| Crystal | Symmetry | Case | Functional | Mean phonon thermal conductivity κph at 300 K from the Peierls-Boltzmann equation with a learned interatomic potential [W/m·K] | Lattice thermal conductivity along the most conductive direction at 300 K from the Boltzmann transport equation with a machine-learned potential [W/m·K] | Lowest principal lattice thermal conductivity (LTC) at 300 K from a phonon BTE calculation with a machine learning potential (MLP) [W/m·K] | Lattice thermal conductivity anisotropy ratio κ_max/κ_min at 300 K (BTE, machine-learned potential) | Average isotopically pure lattice thermal conductivity at 300 K (BTE, machine-learning potential) [W/m·K] | Average phonon linewidth as a percentage of frequency at 300 K from a BTE calculation with a machine learning potential (MLP) [%] | lab value |
|---|---|---|---|---|---|---|---|---|---|---|
| LaAuO3 | No. 62 | temperature: 300 | Boltzmann equation in PET-MAD, on a structure that the potential relaxed and DFT didn't | 5.29 | 8.36 | 2.62 | 3.19 | 5.30 | 1.8 | - |
| hexagonal CdSe | - | temperature: 300, grain: 50 | Boltzmann equation in PET-MAD, on a structure that the potential relaxed and DFT didn't | 6.91 | 7.56 | 6.59 | 1.15 | 7.05 | 3.3 | thermal conductivity 0.063 W/(cm K), or 6.3 W/(m K) (300 K) |